Task: estimate the r²SCAN+rVV10 result for La6As2P3S in C2/m (remark: metallic, and in good metals electrons carry most of the heat).
Answer: bulk over shear modulus 1.65, longitudinal sound speed 5.05 km/s, transverse sound speed 2.92 km/s, mean sound speed 3.24 km/s, Debye temperature 319 K and minimum lattice thermal conductivity 0.66 W/(m K)

Task: estimate the r2SCAN result for Zn2Sr3Ge2 in C2/m (remark: metallic, and in good metals electrons carry most of the heat).
Answer: bulk over shear modulus 1.68, longitudinal sound speed 3.87 km/s, transverse sound speed 2.23 km/s, mean sound speed 2.47 km/s, Debye temperature 245 K and minimum lattice thermal conductivity 0.51 W/(m K)

Q: What does r²SCAN+rVV10 give for Bi3TeS2 in P-3m1?
A: The bulk over shear modulus is 1.85, the longitudinal sound speed is 2.74 km/s, the transverse sound speed is 1.54 km/s, the mean sound speed is 1.71 km/s, the Debye temperature is 164 K and the minimum lattice thermal conductivity is 0.33 W/(m K).

Task: estimate the r2SCAN result for ScHfGaGe3 in Amm2 (remark: metallic, and in good metals electrons carry most of the heat).
Answer: bulk over shear modulus 1.42, longitudinal sound speed 4.98 km/s, transverse sound speed 3.00 km/s, mean sound speed 3.32 km/s, Debye temperature 378 K and minimum lattice thermal conductivity 0.89 W/(m K)

Q: What does r2SCAN give for AlGa3P4 in I-42m?
A: The bulk over shear modulus is 1.58, the longitudinal sound speed is 6.66 km/s, the transverse sound speed is 3.90 km/s, the mean sound speed is 4.33 km/s, the Debye temperature is 472 K and the minimum lattice thermal conductivity is 1.1 W/(m K).

Task: estimate the r2SCAN result for Ag5Pt2La4 in P2/m (remark: metallic, and in good metals electrons carry most of the heat).
Answer: bulk over shear modulus 3.62, longitudinal sound speed 3.14 km/s, transverse sound speed 1.41 km/s, mean sound speed 1.59 km/s, Debye temperature 162 K and minimum lattice thermal conductivity 0.39 W/(m K)

Q: What does r2SCAN give for β-LiAl in Fd-3m (remark: metallic, and in good metals electrons carry most of the heat)?
A: The bulk over shear modulus is 1.23, the longitudinal sound speed is 7.72 km/s, the transverse sound speed is 4.82 km/s, the mean sound speed is 5.31 km/s, the Debye temperature is 628 K and the minimum lattice thermal conductivity is 1.5 W/(m K).

Task: estimate the r²SCAN+rVV10 result for BaP15 in P-1 (remark: metallic, and in good metals electrons carry most of the heat).
Answer: bulk over shear modulus 1.67, longitudinal sound speed 4.44 km/s, transverse sound speed 2.56 km/s, mean sound speed 2.84 km/s, Debye temperature 301 K and minimum lattice thermal conductivity 0.67 W/(m K)